| crystal | space group | case | method | result |
|---|---|---|---|---|
| Sn2GeSiO8 | Pm | under biaxial strain of +1.5% in the (001) plane | HSE06@PBE | calculated energy band gap 2.75 eV |
| ordered Hf0.5Zr0.5As2 | Pmn21 | (100) biaxial strain, ε∥ = +3%, ε⊥ = 0 | rSCAN | electronic DOS in a window of about ±0.4 eV centered on the Fermi energy 0.150 states/eV per atom |